First-principles data

r2SCAN+U gives CaKMnO4 [Cm, No. 8] a ΔE_f of -2.2 eV/atom.

r²SCAN predicts that Pt4SbSe3 [P-42m, No. 111] has a ΔE_f of -0.2 eV/atom.

r²SCAN predicts that SiTe2Ti5 [I4/mcm, No. 140] has a ΔE_f of -0.7 eV/atom.

r²SCAN predicts that Cl4CoK [C2/c, No. 15] has a ΔE_f of -1.3 eV/atom.

PBE gives PtSi2 [Pa-3] a ΔE_f of -0.3 eV/atom.

r2SCAN+rVV10 predicts that Ac2MgSb4 [I-4m2] has a ΔE_f of -1.0 eV/atom.

r²SCAN gives BaTiO3 (barium metatitanate) [C222_1, No. 20] a ΔE_f of -3.4 eV/atom. Experimentally, BaTiO3 (P4mm) has a formation enthalpy of -1659.8 kJ/mol, or -3.4405 eV/atom (298 K).

PBE predicts that EuCN2 (europium(II) carbodiimide) [R-3m, No. 166] has a ΔE_f of -0.8 eV/atom.

r2SCAN+rVV10 predicts that NaTl2YCl6 [R-3] has a ΔE_f of -2.0 eV/atom.

PBE gives Mg2Na3O6Sb [C2/m, No. 12] a ΔE_f of -2.0 eV/atom.

r²SCAN gives ε-niobium(III) nitride [P6_3/mmc, No. 194] a ΔE_f of -1.3 eV/atom. In the lab, NbN (phase not stated) shows a formation enthalpy of -236.4 kJ/mol, or -1.225 eV/atom (298.15 K).

r²SCAN gives CsRbAg2H4 [I-4] a ΔE_f of -0.1 eV/atom.

r²SCAN gives Fe2Li2OSe3 [C2, No. 5] a ΔE_f of -1.0 eV/atom.

HSEsol gives RbS3Ta [P6_3mc, No. 186] a ΔE_f of -1.2 eV/atom.

r2SCANh predicts that ZnIn2S4 (zinc thioindate) [I-4, No. 82] has a ΔE_f of -0.8 eV/atom.

PBE gives MoNi8 [I4/mmm, No. 139] a ΔE_f of -0.1 eV/atom.

r²SCAN gives LaAg2F9 [P4/nbm] a ΔE_f of -2.2 eV/atom.

PBE gives RbScSe2 [R-3m, No. 166] a ΔE_f of -1.6 eV/atom.

r²SCAN predicts that AgLiS [Fddd, No. 70] has a ΔE_f of -0.8 eV/atom.

PBE predicts that LiSi2N3 [Cmc21] has a ΔE_f of -1.1 eV/atom.

HSE06 gives AsBaFMg [P4/nmm, No. 129] a ΔE_f of -2.2 eV/atom.

HSE06 gives Ag7F15Zr [Cm, No. 8] a ΔE_f of -1.7 eV/atom.

r2SCAN+U gives InTaF6 [R-3] a ΔE_f of -3.1 eV/atom.

r2SCAN+rVV10 gives CrI8Li5 [Cmmm, No. 65] a ΔE_f of -1.2 eV/atom.

r²SCAN predicts that VOF3 (vanadium trifluoride oxide) [I-4, No. 82] has a ΔE_f of -2.9 eV/atom.

r²SCAN predicts that PbHfO3 (lead hafnium oxide) [Pnma, No. 62] has a ΔE_f of -2.7 eV/atom.

r²SCAN gives Fe2NiPd [Pmmm, No. 47] a ΔE_f of -0.1 eV/atom.

r2SCAN+U predicts that Ag3Cu3Mn2O10 [P-1, No. 2] has a ΔE_f of -1.0 eV/atom.

r2SCAN+U gives NiBO3 [R-3] a ΔE_f of -1.8 eV/atom.

r2SCAN+rVV10 predicts that MnPtO3 [Pnma] has a ΔE_f of -1.2 eV/atom.

r²SCAN gives BeF6HgRb2 [Fm-3m, No. 225] a ΔE_f of -2.6 eV/atom.

r2SCAN+rVV10 gives RbCuCrF6 [C2] a ΔE_f of -2.7 eV/atom.